Calculated properties

Within PBEsol ΔSCF on r2SCAN geometries, an O atom (bonded to 3 Hf at 2.04 to 2.28 Å; 3.4 Å from the defect's centre; 5.2 Å into the amorphous HfO2 from the electrode's outer plane) at N on O's site (2.4 Å into the amorphous HfO2 from the electrode's outer plane) in a stack of amorphous HfO2 between TiN(001) electrodes (remark: atoms' shifts narrowly missed their lab check; one small model of the interface; the stack has a lower, rebuilt form; includes a wider rearrangement of the stack) is found to have a ΔE_B(O 1s) relative to the same atom in the defect-free system of 0.50 eV, an initial-state contribution to the O 1s core-level shift relative to the same atom without the defect of 0.48 eV and a final-state (screening) contribution to the O 1s binding energy shift relative to the same atom in the defect-free structure of 0.02 eV.
Within r2SCAN on r2SCAN+rVV10 geometries, an N atom (in C6H18N3Sn; bonded to 2 C and Sn; one of 3 alike) of the adsorbed product of the step N-H* + Sn(NMe2)4 → N-Sn(NMe2)3* + HNMe2 on α-cristobalite SiO2(101) with a surface NH2 density of 4.9 nm⁻² (coverage 0.61 per nm²) (remark: one of several forms of this termination; the surface is metastable, as it has a lower form; the product may have lower forms) is found to have an initial-state Bader charge of N (no core hole) of -1.27 e, a Q_Bader of N (final state, incl. core-hole charge) of -1.18 e, an increase in the adsorbate's Bader electron population with the core hole (an overestimate of the charge transfer) of 0.13 and a highest minus lowest initial-state N 1s core-level shift (CLS) among like atoms of 0.18 eV.
A Ga atom (neighbours O at 1.90, 1.92, 1.95 and 2.07 Å; H at 1.60 Å; nearest metal Ga at 2.95 Å; 1.6 Å from the defect) at interstitial H (charge -1; as H on metal; nearest metals Ga at 1.6 Å, Ga at 2.3 Å, Ga at 3.0 Å, Ga at 3.1 Å and Ga at 3.2 Å) in amorphous Ga2O3 (a-Ga2O3) was studied in r²SCAN (remark: not checked against measurements; a learned potential made the glass; usually not the lowest form at this charge; without the cell's charged background, about 0.2 eV higher per unit of positive charge; with the core hole its sign may differ), where its initial-state ΔBE(Ga 1s) vs. the Ga mean in the defect-free film equals -0.33 eV and its initial-state ΔBE(Ga 1s) vs. the same atom without the defect equals -0.53 eV.
Within rev-vdW-DF2, inward hopping of H atoms at the Al-terminated (001) facet of θ-CuAl2 (1.4 H atoms/nm², from its most stable site on the surface to that up to 2.15 Å deep) (remark: not checked against measurements) is found to have an overall classical barrier height (ZPE excluded) of 0.83 eV and a ZPE correction to the activation energy of -0.03 eV.